First-principles data

palladium selenide (Pd5Se2) (space group C2/c) by r²SCAN -> V/N 16.4 Å³ per atom
Ti8C2N3 (space group C2/m) by r²SCAN -> V/N 11.8 Å³ per atom
strontium silver antimonide (Sr3Ag4Sb4) (space group Immm) by r²SCAN -> V/N 26.4 Å³ per atom
CaHfF6 (space group Fm-3m) by r²SCAN -> V/N 19.2 Å³ per atom
hafnium gallium nitride (Hf3Ga2N) (space group P4_132) by r²SCAN -> V/N 15.8 Å³ per atom
BaNb2O3(PO4)2 (space group R-3c) by HSE -> V/N 14.1 Å³ per atom
Y2O2Se (space group P-3m1) by HSE -> V/N 17.2 Å³ per atom
intermetallic LaAc4Pt4 (space group C2/m) by r²SCAN -> V/N 29.7 Å³ per atom